Compound, Space group, Case, Method, Remark, Result
BiGaO₃ (bismuth gallium oxide), Pnma, -, r2SCAN meta-GGA, -, computed Eg (direct) 3.61 eV
B2 Co1 Cu1 O5, P-1, -, r2SCAN+U, the magnetic order is undecided, site magnetic moment (max.) 2.58 Bohr magnetons; energy of the lowest non-ferromagnetic order relative to the ferromagnetic state -4.5 meV per magnetic atom
Mo2B2O9, P21/c, -, r2SCAN meta-GGA, -, G-modulus 32 GPa; Young's modulus 75 GPa
InThMo₂N₅ (indium thorium molybdenum nitride), P4/mmm, -, r2SCAN meta-GGA, -, heat of formation -0.59 eV per atom
Cr2 O10 P2 Zn1, P2₁/c, -, r2SCAN+U, -, total magnetic moment per atom 0.27 μ_B/atom
TlInSe₂ (thallium indium selenide), I4/mcm, (100) surface plane, r2SCAN+rVV10, -, surface energy σ 0.34 J/m^2
S5 Sb1 Sc2, C2/m, -, r2SCAN+rVV10, -, heat of formation -1.43 eV per atom
C8 N16 Na4 Pb1 Ti3, R-3m, -, r2SCAN meta-GGA, -, ρ_calc 3.25 g/cc; E_hull (compound itself excluded from the hull) 95 meV per atom; cohesive energy 5.42 eV per atom; Fermi-level density of states 0.17 per eV per atom
B6 Be2 O11, P-1, -, r2SCAN meta-GGA, -, ρ_calc 3.18 g/cc; cohesive energy 6.63 eV per atom
CsNaPdTe₂ (cesium sodium palladium telluride), Cmc2₁, -, r2SCAN+rVV10, -, total magnetic moment per atom 0.00 μ_B/atom
AgBiF₄ (silver bismuth fluoride), I4₁/amd, -, GW (G0W0@HSE06), -, computed bandgap 6.47 eV
Lu₃CuO₅ (lutetium copper oxide), P2₁/c, -, r2SCAN meta-GGA, -, total magnetic moment per atom 0.00 μ_B/atom